We ran rev-vdW-DF2 on the (100) monoclinic Ag₂In₃ surface in C2/m (9.0 Å thick layer) (remark: doubtful: it includes the strain energy of another functional's geometry) and found that its surface formation energy is 0.49 J m⁻².

When BaRuIrAs2 in I-4m2 is calculated with HSE06, the near-Fermi-level density of states (DOS, window half-width ≈ 0.2 eV) is 0.343 states/eV per atom.

We ran HSE06 on a neutral H interstitial defect (Hᵢ) in trigonal SrLaAg₂Ge₂ in P-3m1 (supercell of 24 atoms) and found that its near-Fermi-level density of states (DOS, window half-width ≈ 0.4 eV) is 0.379 states/eV per atom.

When L12 Fe₃Ni in Pm-3m is calculated with PBEsol, the density ρ is 8.889 g/cm^3, the mean nearest-neighbour distance is 2.463 Å, the lattice parameter a is 3.483 Å, the mean separation ⟨d⟩ between nickel and its 12 closest neighbors is 2.463 Å and the mean separation ⟨d⟩ between iron and its 12 closest neighbors is 2.463 Å.

When Si incorporated on the As sublattice (SiAs) (site 4 of 4) in monoclinic In₆AlP₃As₄ in Cm (1/12 substitution) is calculated with PBEsol, the near-Fermi-level density of states (DOS, window half-width ≈ 0.4 eV) is 0.439 states/eV per atom.

We ran PBEsol on monoclinic NbMo₄PtAl₂ in Pm and found that its computed electronic band gap is 0.00 eV.

When the (11-20) trigonal K₂CuCoH₆ surface in P-3m1 (11.1 Å thick layer) is calculated with LAK, the EA is 1.83 eV.

When Bi incorporated on the vanadium sublattice (Bi_{V}) (9-fold site) in orthorhombic SrV₃O₇ in Pmmn (1/12 substitution) is calculated with vdW-DF (remark: doubtful: it includes the strain energy of another functional's geometry), the substitution energy E_sub is 4.64 eV.

When Mg2CdZn2Se5 in I-4m2 is calculated with r2SCAN, the electron effective mass is 0.16 mₑ.

When a neutral O vacancy defect (VO) (site 1 of 2) in monoclinic NaMgSO₄F in C2/c (supercell of 32 atoms) is calculated with DD-PBE0, the computed largest energy gap near the Fermi level is 9.063 eV and the computed energy of the lowest unoccupied state relative to the highest occupied state is 9.063 eV.

We ran PBEsol on Al incorporated on the Sn sublattice (AlSn) in rhombohedral ordered Sn₀.₂Ge₀.₈S₀.₂Se₀.₈ in R3m (1/4 substitution) and found that its lattice parameter a is 3.916 Å, its lattice parameter c is 50.79 Å, its ⟨d_NN⟩ (dopant site, 3-fold coordination) is 2.287 Å and its relative change in volume per atom is 0.827 %.

When Be incorporated on the Al sublattice (BeAl) in B2 RuAl (Be doping level: 12.5%) is calculated with LDA (VWN) (remark: doubtful), the near-Fermi-level density of states (DOS, window half-width ≈ 0.4 eV) is 0.822 states/eV per atom.